Simulation summary

An O atom (bonded to 2 In and 2 Zn; 2.81 Å from the defect) at an O vacancy holding one H (charge -1; as H on metal; the missing O was bonded to 2 In and 1 Zn; nearest metals In at 1.8 Å, In at 1.8 Å, Zn at 2.0 Å, Ga at 3.0 Å and Ga at 3.4 Å) in amorphous InGaZnO4 cooled from the melt at 3 K/ps was studied in r²SCAN (remark: not checked against measurements; a learned potential made the glass; metals trap two of the electrons, and in HSE06 such forms are almost never as stable as charge +1; without the cell's charged background, about 0.2 eV higher per unit of positive charge; with the core hole its sign may differ), where its initial-state O 1s binding-energy shift (relative to its element's mean in the defect-free film) equals 0.57 eV and its initial-state O 1s binding-energy shift (relative to the same atom without the defect) equals 0.22 eV.